| Formula | Symmetry | Theory | Reuss-averaged bulk modulus at 300 K (PBEsol) [GPa] |
|---|---|---|---|
| Al9Si | P4/m, no. 83 | PBEsol, Reuss's bound at 300 K | 75.4 |